wurtzite CdS (P63mc) was studied in r²SCAN, where its κ_L along a at room temperature (BTE, r2SCAN) equals 12.73 W/m-K, its b-axis lattice thermal conductivity at room temperature from the Boltzmann transport equation with r2SCAN equals 12.73 W/m-K, its lattice contribution to the c-axis thermal conductivity at room temperature from Boltzmann transport theory at the r2SCAN level equals 14.08 W/m-K, its phonon mean-free-path at a normalised accumulated thermal conductivity of 0.5 at room temperature (Peierls–Boltzmann equation, r²SCAN) equals 129.5 nm, its isotope-pure κ_ph at room temperature, averaged over directions (BTE, r2SCAN) equals 13.75 W/m-K and its r2SCAN BTE 4ph share of heat-carrying phonon scattering at room temperature equals 34.3 %. Measurements on CdS (P63mc) find a thermal conductivity of 14 W/(m K) (greenockite, in the basal plane) and a thermal conductivity of 20 W/(m K) (wurtzite, along c).

BiIn3Te2 (I4/mmm) was studied in r²SCAN+rVV10, where its mass per unit volume equals 7.51 g/cm³, its energy above the convex hull of competing phases equals 30 meV per atom, its cohesive energy E_c equals 2.86 eV/atom and its N(E_F) equals 0.33 per eV per atom.